Task: estimate the GGA-PBEsol result for the neutral point defect V_O (3-fold site) in CsFeMo2O8 (space group P-3m1) (supercell of 36 atoms) (remark: not the ground state).
Answer: average outward displacement of the defect's nearest neighbors -0.299 Å and displacement d_max of the most displaced host atom 1.509 Å

Q: What does GGA-PBEsol give for Sr2CaAs2O8 (space group R-3m)?
A: The directional harmonic mean hole mass ⟨1/mh*⟩⁻¹ is 2.314 m0, the Voigt–Reuss–Hill shear modulus is 39.99 GPa, the Hill Young's modulus EH is 105.1 GPa, the elastic tensor component C11 is 142.7 GPa, the elastic tensor component C12 is 54.20 GPa and the elastic tensor component C13 is 63.42 GPa.

Q: What does HSE06 give for Sc6C2Bi3(101) (space group I4/mmm) (13.0 Å thick film) (remark: doubtful: it includes the strain energy of another functional's geometry)?
A: The E_surf is 0.96 J m-2.

Task: estimate the GGA-PBEsol result for LuCuO2 (space group R-3m).
Answer: lowest Γ-point phonon frequency excluding acoustic modes (imaginary reported as negative) 109.9 cm⁻¹

Task: estimate the PET-OMat-S (machine-learned potential) result for the point defect Ni_Al (3-fold site) in RhAl3 (space group P63/mmc) (1 in every 24 substituted).
Answer: substitutional energy 0.08 eV

Q: What does MS-B86bl give for the point defect Fe_Pt in SnPtO4 (space group I41md) (25% Fe doping)?
A: The calculated occupied-unoccupied gap is 0.000 eV.

Q: What does r²SCAN give for Ag2CdGeS4 (space group I-4)?
A: The atomic volume is 23.1 Å^3/atom.

Q: What does r²SCAN give for the point defect Se_Te in Zr6RuTe2 (space group P31m) (1 in every 6 substituted)?
A: The substitutional energy is -0.51 eV.

Q: What does HSE06 give for In4GaTe3Se2(11-20) (space group R-3m) (8.4 Å thick film) (remark: doubtful: it includes the strain energy of another functional's geometry)?
A: The E_surf is 0.15 J m-2.

Task: estimate the vdW-DF-cx result for anti-ReO3-type Na3N.
Answer: density of states N(E) averaged over approximately EF ± 0.4 eV 0.688 states/eV per atom

Task: estimate the r²SCAN result for LaAg9Zn3 (space group P-1).
Answer: lattice parameter along the a axis 5.265 Å, b lattice parameter 7.033 Å and unit-cell parameter c 7.220 Å

Task: estimate the HSE06 result for the (110) surface of TaMoN (space group P4/nmm) (6.5 Å film).
Answer: density of states N(E) averaged over approximately EF ± 0.2 eV 0.344 states/eV per atom

Task: estimate the GGA-PBEsol result for Li2BaGeO4(100) (space group I-42m) (8.1 Å thick film).
Answer: VBM depth below vacuum 5.98 eV

Task: estimate the HSE06 result for the point defect Pb_In in InGaAl2P4 (space group Amm2) (1 in every 4 substituted) (remark: doubtful: it includes the strain energy of another functional's geometry).
Answer: substitutional energy 2.10 eV

Q: What does HSE06 give for the point defect Bi_Zr (6-fold site) in Zr3AlC2 MAX phase (space group P63/mmc) (1 in every 18 substituted)?
A: The density of states N(E) averaged over approximately EF ± 0.4 eV is 0.238 states/eV per atom.

Q: What does SevenNet-0 (machine-learned potential) give for La4Zn8In3Ga (space group Fmm2)?
A: The Voigt–Reuss–Hill shear modulus is 8.69 GPa, the Hill Young's modulus EH is 24.74 GPa, the highest Γ-point phonon frequency of the simulation cell is 188.1 cm⁻¹, the LaZn2In–LaZn2Ga mixing energy (Pmma endmembers as reference) is 4.253 meV/atom, the Voigt-Reuss-Hill Poisson ratio ν_VRH is 0.423 and the polycrystalline longitudinal sound velocity is 3.054 km s⁻¹.

Q: What does evGW@r2SCAN give for ilmenite-type CdSnO3?
A: The calculated largest gap near EF is 2.690 eV and the calculated occupied-unoccupied gap is 2.690 eV.
In experiments on it, the band gap is 3.07 eV (ilmenite).

Task: estimate the HSE06 result for Nb2Mn3Si (space group P63/mmc).
Answer: density of states N(E) averaged over approximately EF ± 0.4 eV 0.594 states/eV per atom, spin polarization near EF 15.80 % and maximum site-projected spin moment 3.848 μB

Q: What does r²SCAN give for Sc4TiO4Se4(001) (space group C2/m) (16.2 Å thick film)?
A: The average nearest-neighbor distance is 2.229 Å, the distance between the top and bottom atomic planes of the slab is 15.14 Å and the min. internuclear distance is 1.917 Å.

Task: estimate the GGA-PBEsol result for the neutral point defect Mg_Sc in MgScZr2 (space group Pmm2) (32-atom host supercell, chemical potentials taken from the elemental phases).
Answer: E_f 0.22 eV

Task: estimate the HLE17 result for a 2D form of Tl5InS4 (space group C2/m) (1 ML).
Answer: VBM depth below vacuum 5.30 eV

Task: estimate the GGA-PBEsol result for Fe2Mn (space group P-3m1).
Answer: lattice parameter along the a axis 3.942 Å, unit-cell parameter c 2.384 Å, mass density 8.622 g/cm3, average nearest-neighbor distance 2.384 Å and avg. distance from Mn to its 8 NNs 2.406 Å

Q: What does WC give for GaAlNP(11-20) (space group P3m1) (5.2 Å thick film) (remark: doubtful: it includes the strain energy of another functional's geometry)?
A: The E_surf is 0.80 J m-2.

Q: What does PBEsol+D3(BJ) give for GaSBr (space group Pmn21) (remark: doubtful: it includes the strain energy of another functional's geometry)?
A: The E_f is -0.92 eV per atom.